Q: What does optB88-vdW//rev-vdW-DF2 give for HCOOH* decomposition to COOH* and H* on the (110) face of molybdenum carrying 2.3 acetylacetonate groups per square nanometer (1.75 nm² cell, acac: acetylacetonate) (remark: not checked against measurements; the layer has a lower arrangement that the search missed)?
A: The reaction energy relative to isolated adsorbed species, without coadsorbate interactions is -0.25 eV.

Task: estimate the r2SCAN on r2SCAN+rVV10 geometries result for a C atom (bonded to 2 O, and to N and 2 Ta of the surface) of intact adsorbed CO2 on adsorbate-free cubic-phase TaN(100) with structural distortion (adsorbate coverage of 0.65 per nm²) (remark: the thin slab distorts; the surface is metastable, as it has a lower form; a bond of the surface opens).
Answer: ground-state Bader charge of C 1.29 e, final-state Bader charge of C, including the core-hole charge 0.20 e and change in adsorbate Bader electron population from the ground state to the core-hole state (overestimates electron transfer) 1.25

Q: What does r2SCAN meta-GGA give for an As dangling bond (backed by one Al, one Ga and one In) with added SH near the interface of Al2O3 on As-terminated In0.5Ga0.5As(001) (interface 2: In<sub>0.5</sub>Ga<sub>0.5</sub>As(001)/Al<sub>2</sub>O<sub>3</sub>, lower In<sub>0.5</sub>Ga<sub>0.5</sub>As face, As termination, 0.8 Å into In<sub>0.5</sub>Ga<sub>0.5</sub>As) (remark: one site in one model; the passivant also bonds to other atoms; this method missed its lab check)?
A: The r(S-H) at charge 0 is 1.354 Å, the ν̃_harm(S-H), charge state 0 is 2539 cm-1, the anharmonic S-H stretch LVM frequency, charge state 0 is 2412 cm-1, the harmonic S–²H stretching frequency, charge state 0 is 1823 cm-1 and the anharmonic fundamental S–²H stretch wavenumber, charge state 0 is 1758 cm-1.

Task: estimate the HSE06 on r2SCAN geometries result for Cu on Al's site at the Al core of the 30° Shockley partial in AlP (F-43m, #216) (Burgers vector 1/6⟨112⟩, line along ⟨110⟩, glide plane (111), core structure: glide set, with its core atoms paired along the line, one defect per 15.5 Å of line) (remark: the same calculation in r2SCAN missed its lab check in Si).
Answer: defect–dislocation binding energy (>0 attractive), Fermi level 55% up the band gap, core charge 0, bulk charge -1 2.07 eV and defect–dislocation binding energy for q = 0, positive for attraction 2.69 eV